Computed values

## O5TiW (space group #31), +0.5% equibiaxial strain in (010)
DFT-PBE results
total energy per atom referenced to zero strain: 0.759 meV atom⁻¹
mean in-plane stress σ∥ (positive = tensile): 1.791 GPa